Simulation summary

Formula & Symmetry & System & Method & Remark & Result \\
\hline
Al2 Mg1 O4 & Cmcm, #63 & substitutional titanium on the aluminum site, 1 out of 12 & r2SCAN meta-GGA & - & net spin moment of the cell 1 μB; largest spin moment on one atom 0.702 μB \\
reidite (ZrSiO4) & I41/a & Sb substituting for Zr, 1 in 4 & BLYP & doubtful & net spin moment of the cell 0.158 μB; largest spin moment on one atom 0.045 μB \\
Mn4 Nb1 Ti3 & Pmmm, #47 & substitutional cadmium on the manganese site (next to 4 Nb and 4 Ti), 12.5% Cd-doped & r2SCAN meta-GGA & doubtful & net spin moment of the cell 3.351 μB \\
Pb3 S4 Se2 Sn3 & P3m1, #156 & neutral lead antisite on the selenium site (next to 6 Sn), 36-site supercell & r2SCAN meta-GGA & doubtful & net spin moment of the cell 0.444 μB; largest spin moment on one atom 0.056 μB \\
orthorhombic LaTaO4 & - & substitutional molybdenum on the lanthanum site, 1 out of 4 & DFT (PBEsol) & - & net spin moment of the cell 3 μB \\
Al3 Ga1 In2 P6 & P3m1, #156 & substitutional lead on the indium site (site 1 of 2), 1 out of 6 & DFT (PBEsol) & doubtful & net spin moment of the cell 0.110 μB; largest spin moment on one atom 0.013 μB \\
double perovskite Sr2YTaO6 & - & substitutional ruthenium on the tantalum site, 1 out of 4 & r2SCAN meta-GGA & - & net spin moment of the cell 3 μB \\
Ba1 I1 Pb1 & - & neutral vacant lead site in a sheet, 24-site supercell & DFT (PBEsol) & doubtful & net spin moment of the cell 0.500 μB; largest spin moment on one atom 0.028 μB \\
Al5 In3 N8 & Cm, #8 & substitutional magnesium on the aluminum site (site 4 of 5), 1 out of 10 & DFT-LDA & doubtful & net spin moment of the cell 0.306 μB; largest spin moment on one atom 0.097 μB \\
Cd3Zn3Se5Te & P3m1 & Au substituting for Zn (site 2 of 3), 1 in 12 & MS1 & doubtful: the moment doesn't fit the electron count, so bands are partly filled on this k-mesh & net spin moment of the cell 0.552 μB; largest spin moment on one atom 0.093 μB \\
double perovskite Sr2AlTaO6 & Fm-3m & Fe substituting for Ta, 1 in 4 & DFT (PBEsol) & - & net spin moment of the cell 3 μB; largest spin moment on one atom 2.234 μB \\
Ag2 Cd1 Ga2 S8 Zn3 & P1, #1 & substitutional germanium on the gallium site (site 2 of 2), 1 out of 4 & optPBE-vdW & - & net spin moment of the cell 0.922 μB; largest spin moment on one atom 0.168 μB \\
O8 P2 Sc1 V1 & C2/m, #12 & neutral vanadium interstitial, 36-site supercell & vdW-DF2 & - & net spin moment of the cell 11 μB; largest spin moment on one atom 2.567 μB \\
Ge1 O8 Sr1 V2 & P-3, #147 & neutral germanium antisite on the vanadium site, 36-site supercell & MS2 & - & net spin moment of the cell 1 μB; largest spin moment on one atom 0.512 μB \\
Ba3 In2 O5 Se1 & P4/mmm, #123 & substitutional bismuth on the selenium site, 1 out of 4 & DFT-LDA & doubtful & net spin moment of the cell 0.228 μB \\
ScAgH4Cr2O10 & P-1 & V substituting for Cr, 1 in 6 & DFT (PBEsol) & - & net spin moment of the cell 1 μB; largest spin moment on one atom 0.360 μB \\
MgAc2NiO6 & Fm-3m & N substituting for O, 1 in 24 & HLE17 & - & net spin moment of the cell 1.098 μB; largest spin moment on one atom 0.793 μB \\
Cs2 La2 S1 Se3 & P3m1, #156 & substitutional arsenic on the selenium site (site 2 of 3), 8.33% As-doped & DFT (PBEsol) & - & net spin moment of the cell 1 μB; largest spin moment on one atom 0.497 μB \\
B1 C4 Cs1 N4 & C2/c, #15 & substitutional germanium on the boron site, 1 out of 4 & r2SCAN+D3(BJ) & - & net spin moment of the cell 1 μB; largest spin moment on one atom 0.078 μB \\
F6 Mn1 Sn1 & P-1, #2 & substitutional magnesium on the manganese site, 1 out of 4 & LDA+U & - & net spin moment of the cell 5 μB; largest spin moment on one atom 4.659 μB \\
NaCaClBr2 & Cmcm & neutral Na-on-Ca antisite, 30-atom cell & PBEsol+D3(BJ) & - & net spin moment of the cell 0.986 μB; largest spin moment on one atom 0.104 μB \\
As1 O2 Rb1 & Pbcm, #57 & neutral vacant rubidium site, 32-site supercell & r2SCAN meta-GGA & - & net spin moment of the cell 1 μB; largest spin moment on one atom 0.176 μB \\
B2 Co1 O6 Sn1 & R-3, #148 & substitutional antimony on the tin site, 1 out of 4 & DFT (PBEsol) & doubtful: the moment doesn't fit the electron count, so bands are partly filled on this k-mesh & net spin moment of the cell 12.86 μB; largest spin moment on one atom 2.630 μB \\
delafossite AgInO2 & R-3m, #166 & substitutional rhenium on the silver site, 1 out of 7 & DFT (PBEsol) & - & net spin moment of the cell 4.074 μB \\
cubic Rb2HgC4N4 & - & substitutional boron on the carbon site, 1 out of 16 & r2SCAN meta-GGA & - & net spin moment of the cell 1 μB; largest spin moment on one atom 0.133 μB \\
Mg1 Mo1 O6 Sc2 & R3, #146 & substitutional bismuth on the magnesium site, 1 out of 4 & r2SCAN meta-GGA & - & net spin moment of the cell 9 μB; largest spin moment on one atom 1.786 μB \\
GaAl6P4As3 & Imm2 & neutral Ga-on-P antisite (site 2 of 2), 28-atom cell & optPBE-vdW & doubtful & net spin moment of the cell 0.500 μB; largest spin moment on one atom 0.087 μB \\
Cs3MnH5 & I4/mcm & Ba substituting for Cs (8-fold site), 1 in 12 & r2SCAN meta-GGA & - & net spin moment of the cell 19 μB; largest spin moment on one atom 3.673 μB \\
AcOH & F-43m & N substituting for O, 1 in 8 & DFT (PBEsol) & - & net spin moment of the cell 0.999 μB; largest spin moment on one atom 0.460 μB \\
Se6 Ti1 V2 & - & neutral titanium antisite on the vanadium site in a sheet, 27-site supercell & MS-B86bl & doubtful & net spin moment of the cell 6.656 μB \\
Y3CuGeS7 & P63 & P substituting for S (site 3 of 3), 1 in 14 & r2SCAN+D3(BJ)-ATM & - & net spin moment of the cell 1 μB; largest spin moment on one atom 0.271 μB \\
Al3 N4 Sc1 & Amm2, #38 & neutral vacant aluminum site (site 1 of 2), 64-site supercell & PBEsol+SOC & - & net spin moment of the cell 3 μB; largest spin moment on one atom 0.489 μB; largest orbital moment on one atom, in size 0.001 μB \\